Within LDA, Li2SnS2O (P1) (remark: doubtful: it includes the strain energy of another functional's geometry) is found to have a formation energy referenced to the Cmc21 phases of Li2SnO3 and Li2SnS3 of 23.44 meV/atom.